chalcopyrite AgInSe2 (space group I-42d), at 1.5 GPa by PBE+D4 → theoretical bandgap 0.00 eV; vs experiment: AgInSe2 (chalcopyrite, I-42d) at ambient pressure: band gap = 1.24 eV (direct)